First-principles data

With r2SCAN+rVV10, we obtain for ZrO₂ in the tetragonal P42/nmc structure with Y replacing 6.25% of the cations, charge-balanced by vacancies on 1.56% of the O sites (zero stress, one Zr₃₀Y₂O₆₃ special quasirandom structure (SQS)) (remark: this method missed its lab check) a total energy relative to the ferroelectric orthorhombic phase (Pca21) of -2.8 meV per formula unit.

With a mean-field microkinetic model on optB88-vdW//rev-vdW-DF2 (worse than guessing on published processes), we obtain for thermal ALD of CoSi with dicarbonyl(cyclopentadienyl)cobalt(I), Si₂Cl₆ and H₂ dosed in that order onto the (100) face of CoSi terminated by both cobalt and silicon (doses: 10 Pa for 2 s then 100 Pa for 10 s then 100 Pa for 10 s, with 5 s purges) (remark: this model missed its lab check; growth from the precursor alone may be false; the model has no sink for the precursor's carbon, so any that stays limits growth; some by-products' volatility is assumed; no growth of CoSi, with solid C favoured; that may be false, as this functional puts deposition too far uphill; the amount may depend on the film's assumed reach) a net growth per cycle (GPC) of Co at 200 °C of 0.00 atoms/nm² and a net growth per cycle (GPC) of Si at 200 °C of 0.00 atoms/nm².